Computed values

Sr3GeO5 in P4/ncc, As on Ge's site; r2SCAN with HSE06 band edges; zero-phonon transition energy for hole capture by the q = -1 defect: 2.82 eV; Franck–Condon shift for hole capture at charge -1: 1.31 eV; mean energy of the phonons coupled to hole capture by a centre of charge -1: 49 meV; lower bound on the Huang–Rhys factor S for hole capture in charge state -1: 26.9; classical activation energy for non-radiative capture of a hole by the defect with charge -1: 0.43 eV; emission maximum assuming radiative hole capture by a center of charge -1: 1.51 eV
copper indium aluminum telluride (Cu<sub>2</sub>InAlTe<sub>4</sub>) in I-4, no. 82, tin-on-indium substitution; r2SCAN+rVV10 with HSE06 band edges; zero-phonon transition energy for hole capture by the q = 0 defect: 0.80 eV; Franck–Condon shift for hole capture at charge 0: 0.15 eV; mean energy of the phonons coupled to hole capture by a centre of charge 0: 20 meV; lower bound on the Huang–Rhys factor S for hole capture in charge state 0: 7.7; classical activation energy for non-radiative capture of a hole by the defect with charge 0: 0.70 eV; emission maximum assuming radiative hole capture by a center of charge 0: 0.65 eV
Ba<sub>2</sub>Mg(BO<sub>3</sub>)<sub>2</sub> in R-3m, no. 166, dysprosium-on-barium substitution; r2SCAN with HSE06 band edges; zero-phonon transition energy for hole capture by the q = 0 defect: 4.59 eV; Franck–Condon shift for hole capture at charge 0: 1.29 eV; mean energy of the phonons coupled to hole capture by a centre of charge 0: 54 meV; classical activation energy for non-radiative capture of a hole by the defect with charge 0: 2.11 eV; emission maximum assuming radiative hole capture by a center of charge 0: 3.30 eV; free-to-bound emission linewidth at room temperature (hole capture in charge state 0): 0.70 eV
Ag2Al2TeSe3 in C2, Si on Al's site; r2SCAN+rVV10 with HSE06 band edges (remark: further charges may be stable); zero-phonon transition energy for hole capture by the q = -1 defect: 1.74 eV; Franck–Condon shift for hole capture at charge -1: 0.72 eV; emission maximum assuming radiative hole capture by a center of charge -1: 1.02 eV; free-to-bound emission linewidth at room temperature (hole capture in charge state -1): 0.46 eV